DFT results

HSE06 hybrid DFT run on MgCd2P2 in #164 finished: theoretical band gap Eg = 0.94 eV
r2SCAN meta-GGA run on Sr3PbS4 in #221 finished: electron DOS mass = 0.80 m_0, electron effective mass in the lightest direction = 0.24 m_0, electron effective mass in the heaviest direction = 0.24 m_0, energy separation to the next conduction band at the CBM = 0.00 eV, hole density-of-states effective mass = 0.19 m_0, minimum eigenvalue of the hole effective-mass tensor = 0.21 m_0
DFT (PBEsol) run on Hf3InC in Pm-3m finished: density = 12.33 g/cm3, density of states at the Fermi level = 0.44 per eV per atom
DFT (PBEsol) run on ScHfOs2 in Fm-3m finished: net magnetization = 0.00 Bohr magnetons per atom